DFT results

At the DFT-PBE level, ordered Mg0.25Cd0.25Zn0.5S in Pm shows an E_form of -0.91 eV atom⁻¹.

At the DFT (LDA) level, aluminum (Al) in Fm-3m shows a N(E) within ~0.2 eV of EF of 0.385 states/eV per atom and an average electron speed at the Fermi level of 15.06 10⁵ m/s.

At the DFT-PBEsol level, a sheet of chromium ditelluride (CrTe2) (uniaxially strained in-plane by +2%, normal to a shortest lattice vector) shows a WF of 5.10 eV.

At the DFT (LDA) level, NiPt3Hf4Ge4 in R3m (using the Ti4Pt3NiGe4 cell parameters) shows a mh* (harmonic average over directions) of 0.495 m₀.